Cs4Sb2S5 [C2]
functional: r2SCAN
computed bandgap: 2.7 eV

tetragonal TaMgBiO6 [P-421m]
functional: HSE06
computed bandgap: 1.8 eV

Tl2PdBr5Cl [Cm]
functional: HSE06
computed bandgap: 1.3 eV

orthorhombic tellurium dioxide (TeO2) [P212121]
functional: HSE06
computed bandgap: 4.3 eV
lab value: TeO2 (amorphous): optical gap = 3.44 eV

hexagonal Cd3Sr [P63/mmc]
functional: r2SCAN
computed bandgap: 0.0 eV

RbCoFeF7 [P4mm]
functional: r2SCAN
computed bandgap: 1.1 eV

tetragonal TiCu4S4 [I-42m]
functional: r2SCAN
computed bandgap: 1.0 eV

trigonal TiCdTeO6 [P312]
functional: r2SCAN
computed bandgap: 2.6 eV

monoclinic AgLi4Cl5 [C2/m]
functional: HSE06
computed bandgap: 5.2 eV

orthorhombic lutetium(III) selenide (Lu2Se3) [Cmcm]
functional: r2SCAN
computed bandgap: 0.8 eV

monoclinic YSrNI2 [C2/m]
functional: HSE06
computed bandgap: 3.3 eV

SrMnO2 [P2/m]
functional: r²SCAN+U
computed bandgap: 2.1 eV

monoclinic FeAgCl3 [Cc]
functional: HSE06
computed bandgap: 3.5 eV

Cs2NbClF6 [Fmm2]
functional: HSE06
computed bandgap: 4.9 eV

monoclinic Li2Ge2Se5 [C2]
functional: r2SCAN
computed bandgap: 2.0 eV

orthorhombic Cu3Mn3GeAs2 [Pmmn]
functional: r2SCAN
computed bandgap: 0.0 eV

Na2Ti2Sb2O [I4/mmm]
functional: HSE06
computed bandgap: 0.0 eV

tetragonal IrScLa [P4/nmm]
functional: PBE
computed bandgap: 0.0 eV

Li6Ge3IrO12 [P1]
functional: r2SCAN
computed bandgap: 0.6 eV

cubic silicon tetrafluoride (SiF4) [I-43m]
functional: DD-r²SCANH
computed bandgap: 15.6 eV

rhombohedral Co2RbCsO5 [R3]
functional: r2SCAN
computed bandgap: 1.3 eV

monoclinic CrCoCs2S4 [C2]
functional: r2SCAN
computed bandgap: 0.3 eV

orthorhombic AuCs3O2 [Ibam]
functional: HSE06
computed bandgap: 2.7 eV

cubic MnMgRb2F6 [Fm-3m]
functional: r2SCAN
computed bandgap: 4.3 eV

monoclinic IrLiK3O4 [C2/m]
functional: r2SCAN
computed bandgap: 1.0 eV

orthorhombic MnLi2O2 [Immm]
functional: HSE06
computed bandgap: 2.4 eV

orthorhombic AlLi4RbO4 [C2221]
functional: HSE06
computed bandgap: 6.0 eV

cubic PdIrSc2 [Fm-3m]
functional: PBE
computed bandgap: 0.0 eV

trigonal ThCaI4 [P3m1]
functional: HSE06
computed bandgap: 0.8 eV

tetragonal Nb6ZrC [I4/mmm]
functional: r²SCAN+rVV10
computed bandgap: 0.0 eV

hexagonal GaFe3Ge2 [P6/mmm]
functional: r2SCAN
computed bandgap: 0.0 eV

cubic rubidium magnesium hydride
functional: HSE06
computed bandgap: 3.2 eV